{"compound": "monoclinic Cs2MgGeO4", "space_group": "Pc", "method": "DFT-r2SCAN", "electron occupation of the 5p subshell per cesium atom": 5.9, "occupied Cs 5p band center relative to the valence band maximum [eV]": -7.23, "electron occupation of the 4s subshell per germanium atom": 0.5, "occupied Ge 4s band center relative to the valence band maximum [eV]": -6.22, "electron occupation of the 4p subshell per germanium atom": 1.0, "occupied Ge 4p band center relative to the valence band maximum [eV]": -3.20}
{"compound": "tetragonal ScVSi", "space_group": "P4/nmm", "method": "DFT-r2SCAN", "electron occupation of the 3d subshell per scandium atom": 1.9, "band center ε_3d − E_F of occupied Sc states [eV]": -1.69, "electron occupation of the 3d subshell per vanadium atom": 4.0, "band center ε_3d − E_F of occupied V states [eV]": -1.50, "electron occupation of the 3p subshell per silicon atom": 3.3, "band center ε_3p − E_F of occupied Si states [eV]": -2.74}
{"compound": "monoclinic Rh7SnBi2Te2", "space_group": "C2/m", "method": "DFT-r2SCAN", "electron occupation of the 5p subshell per tellurium atom": 4.0, "band center ε_5p − E_F of occupied Te states [eV]": -4.20}
{"compound": "monoclinic PSe2", "space_group": "C2/m", "method": "r2SCAN+rVV10", "electron occupation of the 3p subshell per phosphorus atom": 2.9, "electron occupation of the 4p subshell per selenium atom": 4.2, "occupied Se 4p band center relative to the valence band maximum [eV]": -3.61}
{"compound": "tetragonal Ce2PdIn8", "space_group": "P4/mmm", "method": "DFT-r2SCAN", "electron occupation of the 5d subshell per cerium atom": 2.6, "band center ε_5d − E_F of occupied Ce states [eV]": -2.31, "electron occupation of the 4f subshell per cerium atom": 1.1, "band center ε_4f − E_F of occupied Ce states [eV]": -0.44, "electron occupation of the 4d subshell per palladium atom": 9.3, "band center ε_4d − E_F of occupied Pd states [eV]": -3.63}
{"compound": "GaNb4Te8", "space_group": "R3m", "method": "r2SCAN+rVV10", "electron occupation of the 4s subshell per gallium atom": 1.2, "occupied Ga 4s band center relative to the valence band maximum [eV]": -7.09, "electron occupation of the 4p subshell per gallium atom": 1.9, "electron occupation of the 4d subshell per niobium atom": 4.3, "occupied Nb 4d band center relative to the valence band maximum [eV]": -2.05, "electron occupation of the 5s subshell per tellurium atom": 1.7}
{"compound": "tetragonal YSc2Ru3", "space_group": "P4/mmm", "method": "DFT-r2SCAN", "electron occupation of the 4d subshell per yttrium atom": 2.1, "band center ε_4d − E_F of occupied Y states [eV]": -1.93, "electron occupation of the 3d subshell per scandium atom": 1.8, "band center ε_3d − E_F of occupied Sc states [eV]": -1.74, "electron occupation of the 4d subshell per ruthenium atom": 7.5, "band center ε_4d − E_F of occupied Ru states [eV]": -1.57}
{"compound": "orthorhombic YFeAl2", "space_group": "Cmcm", "method": "DFT-r2SCAN", "electron occupation of the 4d subshell per yttrium atom": 2.2, "band center ε_4d − E_F of occupied Y states [eV]": -2.13, "electron occupation of the 3d subshell per iron atom": 6.8, "band center ε_3d − E_F of occupied Fe states [eV]": -2.46, "electron occupation of the 3p subshell per aluminum atom": 2.3, "band center ε_3p − E_F of occupied Al states [eV]": -2.71}
{"compound": "SnSbTe3", "space_group": "P21/m", "method": "r2SCAN+rVV10", "electron occupation of the 5s subshell per tellurium atom": 1.8, "band center ε_5s − E_F of occupied Te states [eV]": -11.14, "electron occupation of the 5p subshell per tellurium atom": 4.2, "band center ε_5p − E_F of occupied Te states [eV]": -2.63}
{"compound": "monoclinic BaC2S2O6F6", "space_group": "C2/c", "method": "r2SCAN+rVV10", "electron occupation of the 2p subshell per oxygen atom": 4.9, "occupied O 2p band center relative to the valence band maximum [eV]": -2.46, "electron occupation of the 2p subshell per fluorine atom": 5.3, "occupied F 2p band center relative to the valence band maximum [eV]": -4.88}
{"compound": "cubic Sc4Ru7Ge6", "space_group": "Im-3m", "method": "DFT-r2SCAN", "electron occupation of the 3d subshell per scandium atom": 1.8, "band center ε_3d − E_F of occupied Sc states [eV]": -2.25, "electron occupation of the 4d subshell per ruthenium atom": 7.4, "band center ε_4d − E_F of occupied Ru states [eV]": -2.24, "electron occupation of the 4s subshell per germanium atom": 1.4, "band center ε_4s − E_F of occupied Ge states [eV]": -9.03}
{"compound": "Y2CuSb", "space_group": "Amm2", "method": "DFT-r2SCAN", "electron occupation of the 4d subshell per yttrium atom": 2.1, "band center ε_4d − E_F of occupied Y states [eV]": -1.95, "electron occupation of the 3d subshell per copper atom": 9.7, "band center ε_3d − E_F of occupied Cu states [eV]": -3.10, "electron occupation of the 5s subshell per antimony atom": 1.5, "band center ε_5s − E_F of occupied Sb states [eV]": -10.08}
{"compound": "monoclinic Cu2MgSiSe2S2", "space_group": "C2", "method": "DFT-r2SCAN", "electron occupation of the 3d subshell per copper atom": 9.8, "occupied Cu 3d band center relative to the valence band maximum [eV]": -1.68, "electron occupation of the 3p subshell per silicon atom": 2.2, "electron occupation of the 4p subshell per selenium atom": 4.9, "occupied Se 4p band center relative to the valence band maximum [eV]": -3.57, "electron occupation of the 3p subshell per sulfur atom": 4.9}
{"compound": "tetragonal Cs2CeS2Cl2", "space_group": "I4/mmm", "method": "r2SCAN+rVV10", "electron occupation of the 5p subshell per cesium atom": 6.0, "occupied Cs 5p band center relative to the valence band maximum [eV]": -7.88, "electron occupation of the 5d subshell per cerium atom": 2.1, "electron occupation of the 4f subshell per cerium atom": 1.0, "occupied Ce 4f band center relative to the valence band maximum [eV]": -1.40, "electron occupation of the 3p subshell per sulfur atom": 4.6}
{"compound": "monoclinic La8NiRh2C", "space_group": "P2/m", "method": "DFT-r2SCAN", "electron occupation of the 4d subshell per rhodium atom": 8.3, "band center ε_4d − E_F of occupied Rh states [eV]": -2.86, "electron occupation of the 2p subshell per carbon atom": 3.1, "band center ε_2p − E_F of occupied C states [eV]": -1.83}
{"compound": "hexagonal TmPt2B", "space_group": "P6222", "method": "DFT-r2SCAN", "electron occupation of the 5d subshell per thulium atom": 2.0, "band center ε_5d − E_F of occupied Tm states [eV]": -3.32, "electron occupation of the 5d subshell per platinum atom": 8.8, "band center ε_5d − E_F of occupied Pt states [eV]": -4.08, "electron occupation of the 2p subshell per boron atom": 2.6, "band center ε_2p − E_F of occupied B states [eV]": -4.81}